Simulation summary

r2SCAN+rVV10 gives Mo2WTaS8 [No. 156] an electronic density of states near the Fermi level (within about 0.4 eV) of 0.177 states/eV per atom. PET-OMAD-S (machine-learned potential) gives Cd4HgSeTe4 [I-4m2] a lowest q = 0 optical phonon frequency ν_opt (minus sign if imaginary) of 20.90 cm-1. MACE-MPA-0 (machine-learned potential) gives Sc2GeTe [No. 194] a Voigt–Reuss–Hill shear modulus of 44.68 GPa, a Hill Young's modulus E_H of 109.3 GPa, a second-order elastic constant C11 of 109.4 GPa, a second-order elastic constant C12 of 32.52 GPa, a second-order elastic constant C13 of 45.85 GPa and a second-order elastic constant C33 of 132.2 GPa. PET-MAD-S 1.6 (machine-learned potential) gives AgLaSi [No. 109] ((001) in-plane biaxial strain of -2.4%) a mean atomic volume of 23 Å^3/atom. PET-OMAD-S (machine-learned potential) gives ordered Hf0.5Ti2.5In [No. 65] a speed of sound (shear waves, polycrystal) of 2.633 km s⁻¹ and a Debye temperature from elastic constants of 333.1 K. LDA predicts that In2Sn2STe4 [No. 164] (remark: doubtful: it includes the strain energy of another functional's geometry) has a ΔH_f of -0.3 eV per atom. PBEsol predicts that GaMo2C [No. 160] has an electronic density of states near the Fermi level (within about 0.2 eV) of 0.520 states/eV per atom, a Fermi velocity averaged over the Fermi surface of 4.604 10⁵ m/s, a Voigt–Reuss–Hill shear modulus of 120.7 GPa, a Hill Young's modulus E_H of 304.8 GPa, a second-order elastic constant C11 of 351.3 GPa and a second-order elastic constant C12 of 107.3 GPa. HSE06 predicts that AlB2N3 [No. 156] ((11-20) in-plane biaxial strain of -1%) has a calculated lowest direct band-gap energy E_dir of 5.812 eV.